DFT results

Formula, Method, Remark, "d(ad–Cu), shortest, most stable site [angstrom]", "Adsorption height at the most stable site, measured from the clean surface's topmost atom [angstrom]", Bader charge at the most stable site [e], Magnitude of the Hirshfeld atomic spin population N↑ − N↓ of the adatom at the minimum-energy site [μB]
a single Co adatom on Cu(100) with Pd in a quarter of its top layer, r2SCAN+rVV10, the added element's arrangement is assumed, 2.38, 1.54, 0.23, 2.16